Computed values

## NiTi₂As (space group P2₁/m), (010) face, film 7.1 angstroms in thickness
MACE-MPA-0 (machine-learned potential) results
surface energy σ: 1.70 J/m^2

## ScLaSe₂ (space group R-3m), (11-20) face, film 15.9 angstroms in thickness
PET-MAD-S 1.6 (machine-learned potential) results
surface energy σ: 0.98 J/m^2

## TiNb2Mo3 (space group P4/mmm), (110) surface, 4.5 Å film
PET-OMat-S (machine-learned potential) results
surface energy σ: 2.28 J/m^2

## Hf2MoPd (space group Fm-3m), (110) surface, 6.9 Å film
r²SCAN results
surface energy σ: 2.23 J/m^2

## SnTi₃ (space group I4/mmm), (100) face, film 8.0 angstroms in thickness
LDA results
remark: doubtful: it includes the strain energy of another functional's geometry
surface energy σ: 1.90 J/m^2

## AlW (space group P4/nmm), (101) face, film 11.3 angstroms in thickness
SOGGA results
surface energy σ: 3.19 J/m^2

## NbNi2Sn (space group Fm-3m), (110) surface, 6.5 Å film
r2SCAN+rVV10 results
surface energy σ: 1.85 J/m^2

## Zn₄Rh₂GeSi (space group P-6m2), (11-20) face, film 8.1 angstroms in thickness
r²SCAN results
remark: doubtful: the cells may differ in a second way, such as a distortion that only some of them made, so their differences needn't come from the stated change
surface energy σ: 1.29 J/m^2

## CaZnTeO5 (space group C2/c), (110) surface, 10.1 Å film
PBEsol+U results
remark: doubtful: it includes the strain energy of another functional's geometry
surface energy σ: 0.77 J/m^2

## Ni₂Pt₃Co₃ (space group Immm), (100) face, film 9.1 angstroms in thickness
EAM (force field) results
surface energy σ: 2.43 J/m^2

## AgW₇ (space group Cmmm), (100) face, film 7.9 angstroms in thickness
rev-vdW-DF2 results
remark: doubtful: it includes the strain energy of another functional's geometry
surface energy σ: 3.63 J/m^2

## Al₂RhTa (space group P4/mmm), (110) face, film 12.4 angstroms in thickness
PBEsol results
surface energy σ: 2.22 J/m^2

## Sn₄AgRh₂ (space group R-3m), (10-11) face, film 10.9 angstroms in thickness
LDA results
remark: doubtful: it includes the strain energy of another functional's geometry
surface energy σ: 1.03 J/m^2

## FeBaP (space group P4/nmm), (100) face, film 11.4 angstroms in thickness
r²SCAN results
surface energy σ: 1.03 J/m^2

## CoAuO₂ (space group R-3m), (11-20) face, film 10.0 angstroms in thickness
PBEsol results
remark: doubtful
surface energy σ: 1.46 J/m^2

## CrCoO₄ (space group Cmcm), (110) face, film 13.4 angstroms in thickness
PET-OMat-S (machine-learned potential) results
surface energy σ: 1.62 J/m^2